Computed values

## Th2Zn17-type Y2Co17(01-12) surface, outermost layer a half-occupied layer of Co, subsurface YCo
r2SCAN meta-GGA results
γ_surf: 2.2 J m⁻²

## Ge2 Na4 Se5(1 0 0) surface [#2], outermost layer a half-occupied layer of Na, subsurface Se and Na
r2SCAN+rVV10 results
γ_surf: 0.3 J m⁻²

## Ca3PI3 [I4132], (110) surface, ending in half a plane of Ca2I4 over PI3
r2SCAN+rVV10 results
γ_surf: 0.4 J m⁻²

## Mg3Rh4Sb [R-3m], (11-20) surface, ending in Mg3Rh4Sb over Mg3Rh4Sb
r2SCAN meta-GGA results
γ_surf: 1.6 J m⁻²

## antiperovskite Ca3SnO(1 1 0) surface, outermost layer a half-occupied layer of Ca, subsurface CaSnO
r2SCAN meta-GGA results
remark: The ionisation energy lies outside the usual range, so it may be wrong
γ_surf: 0.9 J m⁻²

## intermetallic SrIrIn2(0 1 0) surface [#63], outermost layer Sr, subsurface 2 In
r2SCAN meta-GGA results
γ_surf: 0.7 J m⁻²

## intermetallic ScRuPdGa(1 0 0) surface [#216], outermost layer a half-occupied layer of RuPd, subsurface ScGa
r2SCAN meta-GGA results
γ_surf: 2.0 J m⁻²

## S3 Sb1 Sc4(10-12) surface [#194], outermost layer Sb, subsurface a half-occupied layer of Sc, ScS, a half-occupied layer of Sc, Sc and S
r2SCAN meta-GGA results
γ_surf: 0.9 J m⁻²

## Li1 O9 P3 Sr1(0 0 1) surface [#2], outermost layer O, subsurface O and Sr
r2SCAN meta-GGA results
γ_surf: 0.6 J m⁻²

## YIr2B2 [Fddd], (010) surface, ending in B over YIr2
r2SCAN meta-GGA results
γ_surf: 1.9 J m⁻²

## SrCaSn [Pnma], (001) surface, ending in Sr over Sn
r2SCAN meta-GGA results
γ_surf: 0.7 J m⁻²

## Ta3Al2C [P4132], (110) surface, ending in 2 Ta over 2 Al
r2SCAN meta-GGA results
γ_surf: 2.5 J m⁻²